Simulation summary

Formula, Case, Method, Remark, Result
"wurtzite CdS (P6₃mc) in which 1.39% of the Cd sites hold In, a dopant density of 2.8×10²⁰ cm⁻³", "periodic array of neutral dopants, at the undoped r2SCAN+rVV10 lattice, no spin-orbit coupling", DFT (r2SCAN), not checked against measurements, free-electron density normalized to the dopant density (n/N_dop) 1
"rutile GeO₂:F (P42/mnm) with F_O on 3.12% of O sites, 2.2×10²¹ cm⁻³", "periodic array of neutral dopants, at the undoped r2SCAN lattice, no spin-orbit coupling", DFT (r2SCAN), not checked against measurements, free-electron density normalized to the dopant density (n/N_dop) 1
InGaZnO₄ (space group R3m) doped with 1.4×10²¹ cm⁻³ La on 11.1% of the Zn sites, "crystal with Ga and Zn in separate layers, periodic array of neutral dopants, at the undoped r2SCAN lattice, no spin-orbit coupling", TASK on r²SCAN geometries, not checked against measurements, free-electron density normalized to the dopant density (n/N_dop) 1
MgZnO2 (Pmc21) with Nb on 12.5% of the Mg sites (2.6×10²¹ cm⁻³), "ordered alloy, periodic array of neutral dopants, at the undoped r2SCAN lattice, no spin-orbit coupling", HSE06 on r²SCAN geometries, not checked against measurements; one dopant per cell can't show mixed charge states, free-electron density normalized to the dopant density (n/N_dop) 1
sulfur-doped GaP (F-43m) with a dopant concentration of 3.9×10²⁰ atoms/cm³ (1.56% of the phosphorus replaced), "periodic array of neutral dopants, at the undoped r2SCAN lattice, no spin-orbit coupling", LAK on r²SCAN geometries, not checked against measurements, free-electron density normalized to the dopant density (n/N_dop) 1
anatase TiO2 (I41/amd) with W on 6.25% of the Ti sites (1.8×10²¹ cm⁻³), "periodic array of neutral dopants, at the undoped r2SCAN lattice, no spin-orbit coupling", TASK on r²SCAN geometries, not checked against measurements, free-electron density normalized to the dopant density (n/N_dop) 2
aluminum-doped ZnSe (F-43m) with a dopant concentration of 6.9×10²⁰ atoms/cm³ (3.12% of the zinc replaced), "periodic array of neutral dopants, at the undoped r2SCAN lattice, no spin-orbit coupling", DFT (r2SCAN), not checked against measurements, free-electron density normalized to the dopant density (n/N_dop) 1
"Ge-doped BP (F-43m, 6.25% of B sites substituted, 2.7×10²¹ cm⁻³)", "periodic array of neutral dopants, at the undoped r2SCAN lattice, no spin-orbit coupling", HSE06 on r²SCAN geometries, not checked against measurements, free-electron density normalized to the dopant density (n/N_dop) 1; calculated undoped host band gap 1.964 eV
AlAs (F-43m) with S on 3.12% of the As sites (6.8×10²⁰ cm⁻³), "periodic array of neutral dopants, at the undoped r2SCAN lattice, no spin-orbit coupling", DFT (r2SCAN), not checked against measurements, free-electron density normalized to the dopant density (n/N_dop) 1
"germanium-doped Zn₂SnO₄ (P₄₁₂₂) (Ge on 3.12% of Zn sites, 7.7 × 10²⁰ Ge atoms per cm³)", "periodic array of neutral dopants, site beside 6 O, at the undoped r2SCAN lattice, site symmetry 2, no spin-orbit coupling", LAK on r²SCAN geometries, "not checked against measurements; another form is close in energy, and other methods may prefer it", free-electron density normalized to the dopant density (n/N_dop) 2
Zn2SnO4 (P4122) with Ce on 12.5% of the Zn sites (3.1×10²¹ cm⁻³), "periodic array of neutral dopants, site beside 4 O, at the undoped r2SCAN lattice, no spin-orbit coupling", DFT (r2SCAN), not checked against measurements; one dopant per cell can't show mixed charge states, free-electron density normalized to the dopant density (n/N_dop) 1
"I-substituted ZnO (P63mc, O-site dopant fraction 6.25%, dopant concentration 2.6×10²¹ cm⁻³)", "periodic array of neutral dopants, at the undoped r2SCAN lattice, no spin-orbit coupling", HSE06 on r²SCAN geometries, not checked against measurements; the structure may be peculiar to so small a cell, free-electron density normalized to the dopant density (n/N_dop) 1